Calculated properties

When the (100) surface of CoNi2Si6 [Immm] (3.8 Å film) is calculated with r2SCAN+rVV10, the electron work function is 4.7 eV. We ran r²SCAN on a (100)-oriented surface of Mg3Zn2O5 [C2/m, #12] (12.9 Å film) and found that its electron affinity χ is 5.0 eV. When NbCrN2 [P3m1, #156] is calculated with PBEsol, the theoretical band-gap energy is 0.0 eV. When Cr12CdHgGe2 [Fm-3, #202] is calculated with PBEsol, the formation enthalpy is 0.2 eV per atom.